{"formula": "TiMn3Mg2S8", "sg": "C2/m", "xc": "r²SCAN", "nearest-neighbour bond length d(Mn–S) [Å]": 2.39, "nearest-neighbour bond length d(Ti–S) [Å]": 2.40, "nearest-neighbour bond length d(Mg–S) [Å]": 2.43}
{"formula": "CoSc2Sb", "sg": "P2_1/m", "case": "121Sb Mössbauer spectrum", "xc": "r²SCAN", "Sb isomer shift relative to InSb [mm/s]": 1.76, "quadrupole coupling eQV_zz at the Sb site [mm/s]": -3.78, "Vzz(Sb) [×10²¹ V/m²]": 8.63, "(Vxx − Vyy)/Vzz at the Sb site": 0.23}
{"formula": "Bi2MoTi5", "sg": "I4/mmm", "xc": "r²SCAN", "density of states at the Fermi energy [per eV per atom]": 0.91}
{"formula": "C24H42Br2N2S2Si2", "sg": "P-1", "xc": "r2SCAN+rVV10", "V/N [Å^3/atom]": 9.5}